Calculated properties

| Compound | Space group | Case | Theory | Remark | Result |
|---|---|---|---|---|---|
| amorphous In-Ga-Zn-O (In:Ga:Zn = 1:4:1) | - | O atom (bonded to 3 Ga; 3.17 Å from the defect) at an O vacancy holding one H (charge -1; as H on metal; the missing O was bonded to 3 Ga; nearest metals Ga at 1.5 Å, Ga at 1.6 Å, Ga at 2.1 Å, Ga at 2.7 Å and Ga at 3.4 Å) | r2SCAN | not checked against measurements; a learned potential made the glass; metals trap two of the electrons, and in HSE06 such forms are almost never as stable as charge +1; without the cell's charged background, about 0.2 eV higher per unit of positive charge; with the core hole its sign may differ | initial-state O 1s binding energy relative to the average for oxygen in the defect-free film 0.21 eV; initial-state chemical shift of the O 1s XPS binding energy from the same atom's defect-free value -0.01 eV |
| Cu₂O(100) with a bridging OH density of 5.6 nm⁻², as a model of the native oxide on Cu | - | reaction O-H* + Mo(NMe2)4 → O-Mo(NMe2)3* + HNMe2 (Mo(NMe2)4 = tetrakis(dimethylamido)molybdenum), in-plane cell area 1.43 nm² | r2SCAN+rVV10 | not checked against measurements | reaction energy with the products still adsorbed, referenced to the separated reactants -1.79 eV; reaction energy to the fully separated products, referenced to the separated reactants -1.28 eV; byproduct desorption energy, E_des 0.52 eV |
| decomposition of adsorbed CH₃NCH to adsorbed CH₃N and adsorbed CH on N/Ti-terminated TiN(100) | - | - | optB88-vdW//rev-vdW-DF2 | not checked against measurements | reaction energy relative to isolated adsorbed species, without coadsorbate interactions 1.21 eV |
| methylated amorphous SiO₂ with 2.8 Si-CH₃/nm² and 1.4 OH/nm² (model of SiOCH) | - | bis(cyclopentadienyl)ruthenium adsorbed on a full inhibitor layer of bis(dimethylamino)dimethylsilane (bound by SiMe2(NMe2)2 + H* → SiC4H12N* + C2H7N; 0.7 per nm²), in-plane cell area 1.45 nm² | transition-state theory on ωB97M-V//r2SCAN+rVV10 | not checked against measurements; one patch of a glass that a learned potential made; the slab may have a lower form; with estimated vibrations | activation energy of non-dissociative desorption at 250 °C (Arrhenius) 0.58 eV; decadic logarithm of the molecular desorption rate constant in s⁻¹ at 150 °C 9.3; decadic logarithm of the molecular desorption rate constant in s⁻¹ at 250 °C 10.7; decadic logarithm of the molecular desorption rate constant in s⁻¹ at 350 °C 11.6 |
| Ga DB (As_2O back-bonded) near Al₂O₃/GaAs(001) with Ga termination | - | 0.7 Å into the GaAs from interface 1, its upper cation-terminated (001) face against Al₂O₃ | r2SCAN | one site in one model; the same calculation in HSE06 failed its lab check on Si and SiC | effective U for charge state 0 0.14 eV |
| bare Cu(111) | - | reaction HfCp(NMe2)3 → C11H22HfN3* + H* (by C-H scission; HfCp(NMe2)3 = (cyclopentadienyl)tris(dimethylamido)hafnium) at a full inhibitor layer of 2,2,6,6-tetramethyl-3,5-heptanedione (enol) (bound by Hthd → C11H19O2* + ½ H2; 1.3 per nm²), 1.48 nm² cell | optB88-vdW//r2SCAN+rVV10 | not checked against measurements; a product has no bond to the surface, and might desorb; the inhibitors move aside, over an unknown barrier | reaction energy with the products still adsorbed, referenced to the separated reactants -0.18 eV |
| 4H-SiC | P63mc | Mg on Si's site next to interstitial H, 4H polytype, charge -1, Cs symmetry | RPBE at r2SCAN's lattice | - | H–C bond length at the defect 1.099 Å |
| fourth transition state in the aqueous cleavage of the Si-N bond of Si(NH2)F2-NHSiH3 (a cluster model of silicon nitride) by water (helped by H3PO4) | - | 3 further explicit waters, etchant at 1 mol/L, associative path; at this point: H transfer | ωB97M-V/SMD//B3LYP-D4 | - | WBI(Si–N_leaving) 0.47; charge of the central Si in Knizia's intrinsic atomic orbital scheme 1.87 e; IAO charge on the leaving N -0.93 e |
| β-Ga₂O₃ | - | Moᵢ center | r2SCAN | - | d_min(Mo–O), q = +6 1.75 Å; d_min(Mo–O), q = +5 1.93 Å; d_min(Mo–O), q = +4 1.98 Å; d_min(Mo–O), q = +3 2.00 Å; d_min(Mo–O), q = +2 2.01 Å |
| amorphous Ta₂O₅ with 4.7 OH/nm² | - | tricarbonyl(trimethylenemethane)ruthenium adsorbed on a full inhibitor layer of acetic acid (bound by AcOH + OH* → C2H3O2* + H2O; 3.9 per nm²), less one molecule per cell,, in-plane cell area 1.27 nm² | optB88-vdW//r2SCAN+rVV10 | not checked against measurements; one patch of a glass that a learned potential made; the slab has a lower form | non-dissociative adsorption energy (negative if bound) -1.38 eV |
| short-circuited TiB₂(0001)/Hf₀.₅Zr₀.₅O₂(001)/TiB₂(0001) capacitor with a polar Pca2_1 film and Ti-terminated electrodes | - | ferroelectric: ordered alloy, 8 cation layers, single domain, electrodes: AlB₂-type TiB₂ strained to the ferroelectric, interfaces: abrupt, polarization reference: cubic fluorite | TASK on r2SCAN+rVV10 geometries | the same calculation in HSE06 missed its lab check; a band edge is near the Fermi level in r2SCAN+rVV10, so carriers may spill into the film | electron SBH at the interface on the tail side of the polarization vector 0.96 eV; E_C − E_F at the interface that the polarisation points towards 0.08 eV; p-type Schottky barrier with polarisation pointing away from the interface 4.36 eV; hole SBH at the interface on the head side of the polarization vector 5.24 eV |
| YAG (Y₃Al₅O₁₂) | Ia3̄d, #230 | Ni_{Al} center, substitutional site 16a, coordination number 6 with O ligands, mean bond length at the site 1.92 Å | DD-RSH-CAM | this method missed its lab check | maximum stable charge state 1 e |
| reaction Ti(N(CH3)2)2Cl2(g) + 6 SiH3Cl(g) → TiSi2(s) + 2 CH3NCH2(g) + 4 SiCl2(g) + 10 H2(g) | - | - | RPBE//rev-vdW-DF2 | this method missed its lab check, putting depositions too far uphill | reaction energy from total electronic energies 7.79 eV; thermodynamic driving force as ΔG of reaction at 200 °C, each gas at 1 bar 1.65 eV; thermodynamic driving force as ΔG of reaction at 300 °C, each gas at 1 bar 0.55 eV; thermodynamic driving force as ΔG of reaction at 400 °C, each gas at 1 bar -0.57 eV |
| gaseous SiH2(AsH3) | - | - | PBE0-D3(BJ) | a species has a lower, rearranged form | central-atom-to-ligand Si-H distance 1.526 Å; central-atom-to-ligand Si-As distance 2.419 Å; intrinsic atomic orbital partial charge on the central silicon -0.12 e; QTAIM charge on the central Si 1.29 e |
| baddeleyite-type HfO₂ | - | F_{O} center, Wyckoff 4e, neighbour shell 3 × Hf + 1 × O, d_avg = 2.19 Å | DD-RSH-CAM | - | d_min(F–Hf), q = +1 2.14 Å; F dopant offset from the lattice site at q = +1 0.07 Å; d_min(F–Hf), q = 0 2.18 Å; F dopant offset from the lattice site at q = 0 0.06 Å; d_min(F–Hf), q = -1 2.12 Å; F dopant offset from the lattice site at q = -1 0.32 Å |
| chlorine-covered germanium (110) surface | - | reaction H(g) + Cl* → HCl(g) (abstraction by a radical) at a surface Ge atom, in-plane supercell area 1.36 nm² | rev-vdW-DF2//r2SCAN+rVV10 | not checked against measurements; includes the strain of a crowded layer | adsorption energy of the reactant before it reacts (negative values mean binding) -0.18 eV; reaction energy with both reactants and products at infinite separation -1.77 eV; energy of reaction from isolated reactants to adsorbed products, before any product desorbs -2.07 eV; E_des (product) 0.30 eV |
| the reaction C2H4* → CH2CH* + H* on Ru(0001) precovered with 9.8 CH per nm² | - | 1.02 nm² cell | r2SCAN+rVV10//rev-vdW-DF2 | the same calculation in rev-vdW-DF2 missed its lab check on clean surfaces' barriers; any barrier to entering the layer is left out | energy of the activated complex relative to the reactant in the gas phase -0.75 eV |
| bimolecular gas-phase abstraction step H + RhCl(CO)₂ → Rh(CO)₂ + HCl | - | - | ωB97M-V//ωB97X-D3(BJ) | this method missed its lab check on activation energies; the saddle lies below the separated products; part of the path wasn't followed, so the barrier may be higher | transition-state enthalpy at 298 K (relative to the separated reactants, doublet path) -115.1 kJ/mol |
| clean anatase TiO₂(101) | - | etch step *OH + *OH → *O + H2O(g) (H2O forming from OH and a neighbouring OH; once the site has reacted with 2 HF), 1.16 nm² slab cell | r2SCAN+rVV10 | not checked against measurements; a better way to the gas may need less; the initial surface may have a lower form | E_a,overall (largest rise from any state to a later one, incl. desorption) 1.17 eV |
| cubic Laves phase Al₂La | - | - | r2SCAN + spin-orbit coupling + Boltzmann transport | the same calculation in r2SCAN missed its lab check; the mean free path is too short for Boltzmann transport to be reliable | ρ_ph(295 K) 52.1 uOhm cm; ρ_ph(373 K) 66.8 uOhm cm; ρ_ph(673 K) 115 uOhm cm |
| a-Si₃N₄ with an areal density of 4.3 per nm² for NH₂ and 4.3 per nm² for NH | - | reaction [C2H3O2]* + Ru(dmbd)(CO)3 → [C2H3O2]Ru(dmbd)(CO)2* + CO (Ru(dmbd)(CO)3 = tricarbonyl(2,3-dimethylbutadiene)ruthenium) at a full inhibitor layer of acetic acid (bound by AcOH + NH2* → C2H3O2* + NH3; 4.3 per nm²), in-plane cell area 1.16 nm² | r2SCAN+rVV10 | not checked against measurements; a spectator ligand has slipped on or left its metal; its edge-sharing tetrahedra may be unusually reactive; one patch of a glass that a learned potential made; the slab has a lower form | reaction energy to the fully separated products, referenced to the separated reactants 1.24 eV |
| Mn-substituted polar orthorhombic ZrO₂ with Mn on 3.12% of cation sites and 1.56% of the O sites vacant to compensate it | - | zero external stress, one special quasi-random Zr₃₁MnO₆₃ cell, domain-wall-free switching with interchange of the spacer and polar layers | PBEsol | the same calculation in r2SCAN+rVV10 missed its lab check; real films switch at far lower fields | intrinsic E_c from the steepest slope of the path (forward) 9.2 MV/cm; intrinsic coercive field for backward switching, from the steepest slope of the energy path 7.3 MV/cm |
| amorphous indium-zinc oxide (1:1 In:Zn) | - | Zn atom (with a share of the trapped electrons; neighbours O at 1.93, 1.95 and 2.02 Å; nearest metal In at 2.64 Å; 2.88 Å from the defect) at interstitial H (charge -1; as a hydroxyl; nearest metals Zn at 2.4 Å, Zn at 2.6 Å, Zn at 2.7 Å, Zn at 2.7 Å and Zn at 2.9 Å) | HSE06 on r2SCAN geometries | such values missed their lab check; a learned potential made the glass; it may ionize in a larger cell; metals trap two of the electrons, and in HSE06 such forms are almost never as stable as charge +1; includes a lasting rearrangement of the glass | ⁶⁷Zn quadrupole coupling C_Q (eQV_zz/h) 10.9 MHz; asymmetry η_Q of the quadrupole coupling tensor 0.24 |
| clean Si(001) 2×1 | - | reaction C2H2(g) → C2H2* (addition to dangling bonds; one C atom bonds to each site) at the two atoms of one dimer (bare Si and bare Si), in-plane supercell area 2.36 nm² | HSE06-D3(BJ)//r2SCAN+rVV10 | not checked against measurements; one of the step's bonds has already formed | adsorption energy of the reactant before it reacts (negative values mean binding) -0.74 eV |